Calculated properties

formula & case & method & remark & barrier for a neighbouring Ru atom to hop in [eV] \\
\hline
Ru vacancy in amorphous Ru₃₇Ta₃₇N₂₆ & mean across local environments, one per site & RPBE on r2SCAN geometries & not checked against measurements; a learned potential made the glass; only 2 sites gave a value; sites were chosen for an easy hop of the host's atom & 1.35 \\
a vacancy of Ru in amorphous Ru46W28N26 & mean over sites & r²SCAN & not checked against measurements; a learned potential made the glass; only 2 sites gave a value; sites were chosen for an easy hop of the host's atom & 0.89 \\
Ru vacancy in amorphous Ru₇₀Ta₃₀ & mean across local environments, one per site & RPBE on r2SCAN geometries & not checked against measurements; a learned potential made the glass; sites were chosen for an easy hop of the host's atom & 0.40 \\